DFT results

Calculations on CuNiRhHf (#47) with r2SCAN yield a longest Cu–X distance (X = first-shell neighbor) of 2.771 Å.
With r2SCAN, we obtain for CuSi2P3 (#44) (pressure: 9 GPa) a longest Cu–X distance (X = first-shell neighbor) of 2.202 Å and a volume change of -6.981 %.
With r2SCAN, we obtain for CuPtLa2 (#38) (-2.4% isotropic strain within the (100) plane) a longest Cu–X distance (X = first-shell neighbor) of 3.127 Å and an out-of-plane strain normal to (100) of 3.156 %.
Calculations on CuF3 (C2/m) (-1.6% biaxial strain in the (001) plane) with r²SCAN+D3(BJ) yield a longest Cu–X distance (X = first-shell neighbor) of 1.888 Å and an out-of-plane strain normal to (001) of 1.058 %.
Calculations on SnCuLaS3 (#11) (+1% isotropic strain within the (001) plane) with PBEsol (remark: doubtful) yield a longest Cu–X distance (X = first-shell neighbor) of 2.467 Å.
With HSE06, we obtain for Cu2NiSiO4 (P2/m) (+0.8% uniaxial strain along [001]) a longest Cu–X distance (X = first-shell neighbor) of 1.870 Å and an average transverse strain of -0.278 %.
With r2SCAN, we obtain for CuCd2Ti6 (#69) a longest Cu–X distance (X = first-shell neighbor) of 3.011 Å.
With r²SCAN+D3(BJ), we obtain for CuCl3 (#12) (uniaxially strained by -2.4% along [001]) a longest Cu–X distance (X = first-shell neighbor) of 2.333 Å and an average transverse strain of 0.509 %.
Calculations on CuIr3 (Cmmm) (-2.4% uniaxial strain along [100]) with PBEsol yield a longest Cu–X distance (X = first-shell neighbor) of 2.689 Å and an average transverse strain of 0.767 %.
Calculations on KLiCu2Br4 (I222) (-1% uniaxial strain along [010]) with HSE06 yield a longest Cu–X distance (X = first-shell neighbor) of 2.696 Å.
Calculations on Cu2NiSc3 (#65) with r2SCAN yield a longest Cu–X distance (X = first-shell neighbor) of 2.823 Å.
With r2SCAN, we obtain for Cu2ZnSiS4 (Pc) (+1.2% biaxial strain in the (100) plane) a longest Cu–X distance (X = first-shell neighbor) of 2.347 Å and an out-of-plane strain normal to (100) of -1.073 %.
Calculations on NiCuO2 (#12) (-0.5% isotropic strain within the (001) plane) with r2SCAN (remark: doubtful) yield a longest Cu–X distance (X = first-shell neighbor) of 1.963 Å and an out-of-plane strain normal to (001) of 0.410 %.
Calculations on Cu2SiS3 (#36) (+2.25% isotropic strain within the (010) plane) with r2SCAN yield a longest Cu–X distance (X = first-shell neighbor) of 2.339 Å and an out-of-plane strain normal to (010) of -1.716 %.
Calculations on Ni6CuNb (#65) (pressure: 8 GPa) with r2SCAN yield a longest Cu–X distance (X = first-shell neighbor) of 2.522 Å and a volume change of -3.364 %.
With r2SCAN, we obtain for Sr2CuO3 (distrontium cuprate) (#71) a longest Cu–X distance (X = first-shell neighbor) of 1.964 Å.
Calculations on Cu4BaAs2 (#65) with r2SCAN yield a longest Cu–X distance (X = first-shell neighbor) of 2.904 Å.
Calculations on Ca2CuO3 (dicalcium cuprate) (#71) with r2SCAN yield a longest Cu–X distance (X = first-shell neighbor) of 1.937 Å.
With r2SCAN, we obtain for CuBaAs2 (#63) (-0.5% isotropic strain within the (001) plane) a longest Cu–X distance (X = first-shell neighbor) of 2.577 Å and an out-of-plane strain normal to (001) of 0.393 %.
With r2SCAN, we obtain for InCu5 (#12) (+3% isotropic strain within the (001) plane) a longest Cu–X distance (X = first-shell neighbor) of 3.056 Å and an out-of-plane strain normal to (001) of -2.596 %.